DFT results

Within WC, KNaLi2Se2 [P4mm] is found to have an effective mass of electrons of 0.25 m_0.

Within HSE06, Ba3Sb2S4Te2 [R-3m] is found to have an effective mass of electrons of 0.23 m_0.

Within r2SCAN, CsRb3Au2HCl [Pm] is found to have an effective mass of electrons of 0.67 m_0.

Within PBEsol, LiNbIrGa [F-43m] is found to have an effective mass of electrons of 0.28 m_0.

Within PBEsol, CdAlInS4 [I-4] is found to have an effective mass of electrons of 0.25 m_0.

Within PBEsol, CsBrF2 [P63/mmc] is found to have an effective mass of electrons of 1.16 m_0.

Within rSCAN, LiGaSeS [I2_12_12_1] is found to have an effective mass of electrons of 0.31 m_0.

SnCd4Se5 [I-4] was studied in PBEsol, where its effective mass of electrons equals 0.90 m_0.

Within rVV10, InGa2Al3Se3S3 [P31m] is found to have an effective mass of electrons of 0.17 m_0.

Within r2SCAN+rVV10, Mg2Si2PSb2As [C2] is found to have an effective mass of electrons of 0.24 m_0.

K4ZnBiSb [R3m] was studied in r2SCAN+D3(BJ), where its effective mass of electrons equals 0.23 m_0.

Within r2SCAN, MgCd2HgSSe3 [Pm] is found to have an effective mass of electrons of 0.11 m_0.

Within PBEsol, BaSrW2O8 [I-4] (remark: doubtful) is found to have an effective mass of electrons of 1.87 m_0.

Zn5OSe4 [I-4m2] was studied in r2SCAN+D3(BJ), where its effective mass of electrons equals 0.13 m_0.

Within r2SCAN, Ga4P2AsSb [I-42m] is found to have an effective mass of electrons of 0.10 m_0.

Within PBEsol, RbPCl3F [P1] (remark: doubtful) is found to have an effective mass of electrons of 2.61 m_0.

K2CsSbO4 [I-4] was studied in LDA, where its effective mass of electrons equals 0.45 m_0.

KIrS2 [P-3m1] was studied in mBEEF, where its effective mass of electrons equals 0.48 m_0.

Within optB86b-vdW+U, CaHfSiO5 [C2/c] is found to have an effective mass of electrons of 0.72 m_0.

Within mTASK, Ba3CaS4 [P4/mmm] is found to have an effective mass of electrons of 0.49 m_0.

Within r2SCAN+D4, B4Se4Cl3F [Amm2] is found to have an effective mass of electrons of 0.67 m_0.

Within PBEsol, Zn3S2Te [I-4m2] is found to have an effective mass of electrons of 0.13 m_0.

Within TASK, CuBOSe [Cc] is found to have an effective mass of electrons of 0.27 m_0.

Within PBEsol, Cd5HgSe2Te4 [C2] (remark: doubtful: the gap is so narrow that the bands may be inverted) is found to have an effective mass of electrons of 0.03 m_0.

Within r2SCAN, B4PAsSb2 [Pmm2] is found to have an effective mass of electrons of 0.33 m_0.

Within HSE06+D3(BJ), GeScSbSe [P3m1] is found to have an effective mass of electrons of 1.38 m_0.

Within HSE06, K3SbTe3 [R3m] is found to have an effective mass of electrons of 0.62 m_0.

Within r2SCAN, Ga4AlP2BiSb2 [Cm] (remark: doubtful) is found to have an effective mass of electrons of 0.05 m_0.

Within MS-PBEl, Be2Zn2STe3 [Pmm2] is found to have an effective mass of electrons of 0.28 m_0.

SrH2PbO2Br2 [Cm] was studied in r2SCAN, where its effective mass of electrons equals 0.58 m_0.

Within HSE06, NaAgPo [P4/nmm] (remark: doubtful: the gap is so narrow that the bands may be inverted) is found to have an effective mass of electrons of 0.04 m_0.

YSbO3 [R3m] was studied in r2SCAN, where its effective mass of electrons equals 0.68 m_0.